Calculated properties

- bare, unpassivated (0001) surface of the α polymorph of Al₂O₃, surface Al atom (bonded to 5 O; 1.6 Å below the adsorbate-free surface's top heavy atom) beside reacted NbCl5 (split into Cl4Nb (on Al and O) and Cl (on Al)), coverage 0.73 per nm²: HSE06 ΔSCF on r2SCAN+rVV10 geometries (remark: its lab check passed, but had no case like this; other products may be lower) core-level Al 2p3/2 binding-energy shift (relative to the substrate's own line) 0.70 eV
- bare NiAl(110) surface, surface Al atom (bonded to 6 Ni and 2 Al, and to F and C of the adsorbate; 0.5 Å above the adsorbate-free surface's top heavy atom) beside reacted CF (split into C (on Al and Ni) and F (on Al)), coverage 1.08 per nm²: PBEsol ΔSCF on r2SCAN+rVV10 geometries (remark: its lab check passed, but had no case like this; other products may be lower) core-level Al 2p3/2 binding-energy shift (relative to the substrate's own line) 0.37 eV